Computed values

According to r²SCAN molecular dynamics, the recoil ejection of SiCl2 from the surface of α-quartz SiO₂(0001) with 9.7 geminal silanols per nm², 6.3 per nm² of which had OH swapped for Cl (kick along the outward normal to the group SiCl2 as a whole, which has 2 Si-O bonds to the surface and whose Si lies 3.86 Å below the highest atom, 1.44 nm² cell at 0 K) (remark: not checked against measurements) has an estimated outward kinetic energy Ek retained by SiCl₂ after ejection by a recoil of 35.48 eV of 18.82 eV.